| formula | symmetry | system | functional | remark | highest Γ-point phonon frequency [cm⁻¹] |
|---|---|---|---|---|---|
| Ta3Co2Cu | P4/mmm, No. 123 | - | PBEsol | without LO-TO splitting | 217 |
| NbMn2Fe | P4/mmm, No. 123 | - | PBEsol | without LO-TO splitting | 266 |
| YSeCl | Pmmn | - | SevenNet-0+D3(BJ) (machine-learned potential) | without LO-TO splitting | 234 |
| CaPdSi2Ge | I4mm, No. 107 | - | SevenNet-0 (machine-learned potential) | without LO-TO splitting | 271 |
| NiAs-type PdTe | - | +0.75% shear strain between [1-100] and [0001] | optB88-vdW | without LO-TO splitting | 156 |
| NbLi7 | Fm-3m, No. 225 | - | HSE06 | without LO-TO splitting | 360 |
| CoAg3Sn4 | P-3m1, No. 164 | - | MACE-MPA-0 (machine-learned potential) | without LO-TO splitting | 177 |
| PdNi2CuIn2 | Cmmm, No. 65 | - | PET-OMat-S (machine-learned potential) | without LO-TO splitting | 248 |
| YPo | P6_3/mmc, No. 194 | - | rev-vdW-DF2 | without LO-TO splitting | 153 |
| AgSbS16F6 | C2/c, No. 15 | at 0.5 GPa | HSE06+D3(BJ) | without LO-TO splitting | 659 |
| HfTi2Ga4 | Immm | - | HSE06 | without LO-TO splitting | 290 |
| Hg4SSeTe2 | C2/m, No. 12 | - | PET-OMat-S (machine-learned potential) | without LO-TO splitting | 137 |
| Ag8SbP2 | C2/m, No. 12 | - | PBEsol | without LO-TO splitting | 309 |
| HgSn4S2Te3 | I4/mmm | - | PET-OMat-S (machine-learned potential) | without LO-TO splitting | 217 |
| WCu12 | Im-3, No. 204 | - | SevenNet-l3i5 (machine-learned potential) | without LO-TO splitting | 258 |
| Nb4Zn3 | P6/mmm, No. 191 | - | HSE06 | without LO-TO splitting | 309 |
| C8H7BrO2 | P-1 | at 6 GPa | PET-OMat-S+D3(BJ) (machine-learned potential) | without LO-TO splitting | 3200 |
| CuNi5Zn2 | I4/mmm, No. 139 | - | MACE-MPA-0 (machine-learned potential) | without LO-TO splitting | 265 |
| Ca3In2As4 | C2/m, No. 12 | - | PBEsol | without LO-TO splitting | 224 |
| V2MoSn | Ama2, No. 40 | - | SevenNet-0 (machine-learned potential) | without LO-TO splitting | 241 |
| Mg4GeTeSe4 | I4/m, No. 87 | - | PET-OMat-S (machine-learned potential) | without LO-TO splitting | 231 |
| BaMg3Ge8O20 | Pm, No. 6 | - | rigid-ion Morse (force field) | without LO-TO splitting | 939 |
| Sc6GaAl | P-6m2, No. 187 | - | MACE-MPA-0 (machine-learned potential) | without LO-TO splitting | 239 |
| YPt2NiGa4 | R-3m, No. 166 | - | SevenNet-l3i5 (machine-learned potential) | without LO-TO splitting | 186 |